Computed values

r²SCAN+rVV10 run on monoclinic Rb3Y2BiSe6 [C2/m, monoclinic] finished: energy separation between the two highest valence bands = 0.11 eV
r²SCAN+rVV10 run on hexagonal Li3Ca3Bi2Sb [P-62m, hexagonal] finished: energy separation between the two highest valence bands = 0.00 eV
r²SCAN+rVV10 run on triclinic C13H8ClF2NO [P-1, triclinic] finished: energy separation between the two highest valence bands = 0.28 eV
r²SCAN+rVV10 run on CsKSn2Bi2 [P3m1] finished: energy separation between the two highest valence bands = 0.59 eV
r²SCAN run on cubic K2LaNpO6 [Fm-3m, cubic] finished: energy separation between the two highest valence bands = 0.00 eV
r²SCAN+rVV10 run on orthorhombic RbK2AlSb2 [Ibam, orthorhombic] finished: energy separation between the two highest valence bands = 0.14 eV
r²SCAN+rVV10 run on Ba9As4S15 [R3m] finished: energy separation between the two highest valence bands = 0.00 eV
r²SCAN+rVV10 run on monoclinic Ag2HgSnTe3S [Cm, monoclinic] finished: energy separation between the two highest valence bands = 0.00 eV
r²SCAN run on rhombohedral ordered Ba0.5Ca0.5SeO4 [R-3, rhombohedral] finished: energy separation between the two highest valence bands = 0.00 eV
r²SCAN+rVV10 run on tetragonal Ca2PbSnTe4 [P4/mmm, tetragonal] finished: energy separation between the two highest valence bands = 0.58 eV
r²SCAN run on tetragonal Na2GaBS4 [I-4, tetragonal] finished: energy separation between the two highest valence bands = 0.62 eV
r²SCAN+rVV10 run on C8H7Cl2N3S [P-1] finished: energy separation between the two highest valence bands = 0.18 eV
r²SCAN run on tetragonal TiSnO4 [I-4m2, tetragonal] finished: energy separation between the two highest valence bands = 0.29 eV
r²SCAN+rVV10 run on rhombohedral KGeSb [R3m, rhombohedral] finished: energy separation between the two highest valence bands = 0.47 eV
r²SCAN+rVV10 run on rhombohedral K3AgMgCl6 [R-3m, rhombohedral] finished: energy separation between the two highest valence bands = 0.00 eV
r²SCAN+rVV10 run on monoclinic Cs3Pm2YS6 [C2/m, monoclinic] finished: energy separation between the two highest valence bands = 0.00 eV
r²SCAN+rVV10 run on Rb3Tl2Br5 [C2/m] finished: energy separation between the two highest valence bands = 0.37 eV
r²SCAN run on KY(SeO3)2 [Pnma] finished: energy separation between the two highest valence bands = 0.09 eV
r²SCAN+rVV10 run on Sr3PbTe4 [Pmmm] finished: energy separation between the two highest valence bands = 0.03 eV
r²SCAN run on monoclinic YMoN3 [P21/m, monoclinic] finished: energy separation between the two highest valence bands = 0.43 eV
r²SCAN+rVV10 run on monoclinic Ba6PtS5 [C2/m, monoclinic] finished: energy separation between the two highest valence bands = 0.00 eV
r²SCAN+rVV10 run on triclinic C20H11F2NO2 [P-1, triclinic] finished: energy separation between the two highest valence bands = 0.00 eV
r²SCAN+rVV10 run on orthorhombic rubidium tetrachlorozincate [Pnma, orthorhombic] finished: energy separation between the two highest valence bands = 0.00 eV
r²SCAN+rVV10 run on rhombohedral Bi2GeSe4 [R3m, rhombohedral] finished: energy separation between the two highest valence bands = 0.95 eV